crystal, space group, case, functional, remark, result
Ca1 Se3 Zr1, P63/mmc, -, r²SCAN+rVV10, has imaginary modes, softest phonon mode frequency (negative if unstable) -99 cm-1
Au1 I1 Te2, Pmma, -, r²SCAN + SOC, "The undoped crystal's own electrons and holes change the coefficient by 10 μV/K or more up to 10²⁰ per cm³ at 300 K, up to 10²⁰ at 600 K and up to 10²⁰ at 900 K, and the second set's often at heavier doping and lower temperature too. Those values hang on the overlap, and on giving electrons and holes the same relaxation time. r2SCAN can close a real gap. HSE06 gives these bands no gap", intrinsic σ/τ along the a axis at 300 K 7.3 ×10¹⁸ per Ω m s; intrinsic σ/τ along the a axis at 600 K 6.8 ×10¹⁸ per Ω m s; intrinsic σ/τ along the a axis at 900 K 7.1 ×10¹⁸ per Ω m s; b-axis electrical conductivity per relaxation time σ/τ of the undoped material at 300 K 47 ×10¹⁸ per Ω m s; b-axis electrical conductivity per relaxation time σ/τ of the undoped material at 600 K 51 ×10¹⁸ per Ω m s; b-axis electrical conductivity per relaxation time σ/τ of the undoped material at 900 K 57 ×10¹⁸ per Ω m s
As4 Ni2 Pd2 Ti1 Zr2, Pm, n-type conduction, r²SCAN + SOC, "The undoped crystal's own electrons and holes change the coefficient by 10 μV/K or more up to 10²¹ per cm³ at 300 K, up to 10²¹ at 600 K and up to 10²¹ at 900 K, and the second set's often at heavier doping and lower temperature too. Those values hang on the overlap, and on giving electrons and holes the same relaxation time. r2SCAN can close a real gap. HSE06 gives these bands no gap", thermoelectric power (TEP) at 900 K with doping of 1e+18 per cubic centimetre -7 μV/K; thermoelectric power (TEP) at 900 K with doping of 1e+19 per cubic centimetre -7 μV/K; thermoelectric power (TEP) at 900 K with doping of 1e+20 per cubic centimetre -11 μV/K; thermoelectric power (TEP) at 900 K with doping of 1e+21 per cubic centimetre -44 μV/K
BaAg2Te2, Pnma, -, r²SCAN and r²SCAN+rVV10, -, optical permittivity ε_opt 9.10; ε_0 − ε_∞ 6.89; real part of the refractive index 3.02; birefringence Δn 0.131; optical reflectivity at photon energies below E_g 0.252; electronic polarisability 25.9 Å³ per formula unit
Ca1 P7, P21/c, -, r²SCAN + SOC, "The undoped crystal's own electrons and holes change the coefficient by 10 μV/K or more up to 10¹⁸ per cm³ at 900 K, and the second set's often at heavier doping and lower temperature too. Those values hang on the gap, and on giving electrons and holes the same relaxation time. r2SCAN usually makes a gap too narrow. HSE06 gives these bands a gap of 1.62 eV", n_i(600 K) 1.5e+15 cm^-3; n_i(900 K) 1.5e+17 cm^-3
wurtzite-stannite Ag2ZnGeS4, -, -, r2SCAN, -, Frohlich constant for electrons 0.414; stabilisation energy of the electron polaron 14 meV; polaron mass for electrons 0.21 m_0; hole polaron coupling constant (Froehlich alpha) 0.933; binding energy of the hole polaron 33 meV; average energy of the polar longitudinal-optic modes 34 meV
Ag1 Al1 O8 S2, C2/m, -, r2SCAN, -, centre of the most intense infrared absorption band 1051 cm-1; integrated intensity of the strongest infrared absorption band 2086 km/mol; sum of IR intensities 8410 km/mol; highest longitudinal-optic (LO) polar mode frequency 1303 cm-1
Cu6 La4 Mn1 S10, P-1, -, r2SCAN, -, wavenumber shift per unit pressure of the highest-lying mode 6.3 cm-1/GPa; Grüneisen parameter of the highest-frequency mode 1.46; minimum of −∂ln ω_i/∂ln V over modes with ω_i ≥ 50 cm-1 1.0; bulk modulus B 78 GPa
Li2 Nb4 O11, C2/m, -, r²SCAN+rVV10, -, theoretical minimum direct band gap 3.14 eV
Ag2 Te1, P212121, n-type conduction, HSE06 + SOC, -, highest power factor normalised by the relaxation time at 300 K 0.80 ×10¹⁰ W/(m K² s); highest power factor normalised by the relaxation time at 600 K 2.8 ×10¹⁰ W/(m K² s); highest power factor normalised by the relaxation time at 900 K 8.2 ×10¹⁰ W/(m K² s)
AgNiPd2O6, C2/m, -, r²SCAN+U, without LO-TO splitting, highest optical phonon frequency at Γ 596 cm-1
Al7 B1 N8, Cm, p-type transport, HSE06 + SOC, -, thermoelectric power (TEP) at 900 K with doping of 1e+18 per cubic centimetre 777 μV/K; thermoelectric power (TEP) at 900 K with doping of 1e+19 per cubic centimetre 579 μV/K; thermoelectric power (TEP) at 900 K with doping of 1e+20 per cubic centimetre 384 μV/K; thermoelectric power (TEP) at 900 K with doping of 1e+21 per cubic centimetre 210 μV/K
defect chalcopyrite HgAl2Se4, -, at a temperature of 600 K, r2SCAN, -, lattice component of thermal conductivity (κ_l) 0.97 W m-1 K-1; lattice thermal conductivity κ_l in the absence of isotopic disorder 0.97 W m-1 K-1; phonon thermal conductivity for a grain size of 100 nm 0.66 W m-1 K-1; lattice thermal diffusivity 0.63 mm²/s; C_V 1.55 MJ/(m³ K); heat-capacity-weighted anharmonic phonon linewidth as a percentage of frequency 4.7
Cd1 Ge1 In2 N4, I-42m, -, r2SCAN, -, "k²_max (thickness-shear mode) 3.8 %; highest transverse thin-film piezoelectric coefficient e_31,f 0.65 C m⁻²; highest piezoelectric harvester figure of merit 3.8 GPa"
As1 Cu1 S1 Si1, R3m, p-type transport, r²SCAN + SOC, "The undoped crystal's own electrons and holes change the coefficient by 10 μV/K or more up to 10¹⁹ per cm³ at 600 K and up to 10²⁰ at 900 K, and the second set's often at heavier doping and lower temperature too. Those values, of which some even have their sign reversed, hang on the gap, and on giving electrons and holes the same relaxation time. r2SCAN usually makes a gap too narrow. HSE06 gives these bands a gap of 0.99 eV", highest power factor normalised by the relaxation time at 300 K 10 ×10¹⁰ W/(m K² s); highest power factor normalised by the relaxation time at 600 K 25 ×10¹⁰ W/(m K² s); highest power factor normalised by the relaxation time at 900 K 41 ×10¹⁰ W/(m K² s)
CH3CsN2O, P212121, p-type transport, r²SCAN + SOC, "The holes are so heavy that they may hop rather than move in bands, which the calculation assumes", highest power factor normalised by the relaxation time at 300 K 5.0 ×10¹⁰ W/(m K² s); highest power factor normalised by the relaxation time at 600 K 5.3 ×10¹⁰ W/(m K² s); highest power factor normalised by the relaxation time at 900 K 4.3 ×10¹⁰ W/(m K² s)